At the ωB97X-D3(BJ) level, gaseous C2F5CH2OH⁺ (doublet, cation of: 2,2,3,3,3-pentafluoro-1-propanol) shows a longest C–F bond length of 1.329 Å.